Crystal & Case & Theory & Calculated gap of the thin slab with its surface states (before the step) [eV] & Highest occupied level of the slab (before the step, relative to vacuum) [eV] & Lowest unoccupied level of the slab (before the step, relative to vacuum) [eV] & Calculated gap of the thin slab with its surface states (at the transition state) [eV] & Calculated gap of the thin slab with its surface states (after the step, with any gaseous product gone) [eV] & Highest occupied level of the slab (after the step, with any gaseous product gone, relative to vacuum) [eV] \\
\hline
SiO2(101) (α-cristobalite, 4.9 single silanols/nm²) & reaction O-In(acac)2* + H2O → O-In(OH)(acac)* + Hacac (co-reactant's ligand exchange; following O-H* + In(acac)3 → O-In(acac)2* + Hacac; the grafted In is bonded to one O and one OH of the surface), slab area 1.63 nm² per cell & HSE06-D3(BJ)//r2SCAN+rVV10 & 4.53 & -6.59 & -2.06 & 3.62 & 4.63 & -6.93 \\